Calculations on electrons trapped by the film itself in amorphous AlN (mean over sites) with HSE06 hybrid DFT (remark: this method failed its lab check in oxides; a learned potential made the glass) yield a (1−/0) CTL above the VBM of 3.32 eV, a (1−/0) CTL below the CBM of 0.20 eV, a (2−/1−) CTL above the VBM of 3.10 eV, a (2−/1−) CTL below the CBM of 0.42 eV, a (2−/0) CTL above the VBM of 3.21 eV and a (2−/0) CTL below the CBM of 0.31 eV.
With r2SCAN+rVV10, we obtain for melt-quenched amorphous silicon lanthanum aluminum oxide (Si₀.₆₇La₀.₂Al₀.₁₃O₁.₈₃₅) (remark: a learned potential made the glass) a volumetric mass density of 3.23 g cm⁻³.
With r2SCAN+rVV10, we obtain for amorphous Al50Si50 oxynitride with 7% N (remark: a learned potential made the glass; this method failed its lab check; its conductivities tend to be low) an Allen-Feldman thermal conductivity at 100 K of 0.484 W/(m·K), an Allen-Feldman thermal conductivity at 150 K of 0.719 W/(m·K), an Allen-Feldman thermal conductivity at 200 K of 0.891 W/(m·K), an Allen-Feldman thermal conductivity at 250 K of 1.02 W/(m·K), an Allen-Feldman thermal conductivity at 400 K of 1.24 W/(m·K) and an Allen-Feldman thermal conductivity at 500 K of 1.31 W/(m·K).
With r2SCAN+rVV10, we obtain for melt-quenched amorphous Ge-Se-Te-S (30 at.% Se, 26 at.% Te and 10 at.% S, balance Ge) (remark: a learned potential made the glass) a high-frequency dielectric constant ε_∞ of 9.50 and an ε_static of 14.9.